Computed values

The (10-10) facet of Cu1 Pd3 (space group #194) (9.3 Å film) was studied in DFT (r2SCAN), where its WF equals 5.03 eV.

Within v2-sregTM, MnRuRhGe (space group F-43m) is found to have a computed VBM–CBM gap of 0.00 eV.

The (010) facet of Ni2 P1 Pd1 (space group #63) (8.3 Å film) was studied in DFT (r2SCAN), where its WF equals 4.70 eV.

Within DFT (r2SCAN), a substitutional fluorine impurity at the oxygen site (FO) in La4 O1 (space group #221) (12.5% F) is found to have a cell length a of 5.209 Å, an average distance from the dopant site to its 6 nearest neighbors of 2.715 Å and a volume change per atom of 0.391 %.

Within PBEsol+D3(BJ), the (010) facet of Br1 Ca1 I2 Rb1 (space group #11) (9.2 Å film) (remark: doubtful: it includes the strain energy of another functional's geometry) is found to have a specific surface energy of 0.35 J/m2.

Within PBEsol+D3(BJ), a neutral H vacancy (site 2 of 5) in InNH5OF4 (space group P-1) (24-atom cell) is found to have a total spin magnetic moment of the cell of 1 Bohr magnetons and a largest atomic spin magnetic moment of 0.512 Bohr magnetons.

Within PBEsol+DMFT, a neutral O interstitial in Hf6NbC7 (space group R-3m) (42-atom cell) is found to have a largest long-lived d-shell local moment in the paramagnetic state of 0.079 Bohr magnetons and a largest instantaneous d-shell magnetic moment of 1.647 Bohr magnetons.

A substitutional platinum impurity at the palladium site (PtPd) in Cs2 Pd1 Sb2 (space group #15) (1 in 6) was studied in DFT (r2SCAN), where its energy of substitution equals 0.01 eV.

Ga substituting for Al (site 1 of 5) in Sr2AuAl7 (space group P4mm) (1 in 28) was studied in hybrid DFT (HSE06) (remark: doubtful: it includes the strain energy of another functional's geometry), where its energy of substitution equals -0.29 eV.

A substitutional cadmium impurity at the gallium site (CdGa) in Ga1 Mg1 Pd2 (space group #123) (1 in 8) was studied in OFR2 (remark: doubtful: it includes the strain energy of another functional's geometry), where its energy of substitution equals 0.36 eV.

Ag1 Br2 Cl2 Cs2 Li1 (space group #25) was studied in DFT (PBEsol), where its Voigt–Reuss–Hill shear modulus equals 5.43 GPa, its polycrystalline Young's modulus (Hill) equals 14.81 GPa, its max. Γ phonon freq. (computed cell) equals 342.1 cm⁻¹, its median of the optical transition energies equals 8.407 eV, its Poisson's ratio ν_H in the Hill approximation equals 0.365 and its longitudinal sound speed in the polycrystalline material equals 2.505 km/s.

Within DFT (PBEsol), Cd1 F8 Si1 Zn1 (space group #8) (remark: doubtful: the cell and its end members may not have kept one structure) is found to have an energy relative to the composition-weighted average of Zn2SiF8 and Cd2SiF8 in their C2/m forms of 13.47 meV atom⁻¹.

Within rVV10, Y2CdSe4 (space group I41/amd) is found to have a computed largest eigenvalue gap in the neighborhood of the Fermi level of 0.526 eV and a computed HOMO-LUMO gap of 0.526 eV.

A neutral silicon antisite on the nickel site (SiNi) in MnP-type nickel monosilicide (space group #62) (32-atom cell, Si-rich) was studied in DFT-LDA (remark: doubtful: it includes the strain energy of another functional's geometry), where its formation energy E_f equals 1.52 eV.

Within r²SCAN+D3(BJ), a substitutional iron impurity at the nickel site (FeNi) in Ni2 P1 Te2 (space group #194) (1 in 12) is found to have an energy of substitution of 0.63 eV.

Within DFT (PBEsol), the (11-20) facet of Al1 C1 Ti2 (space group #160) (6.1 Å film) is found to have a WF of 3.23 eV.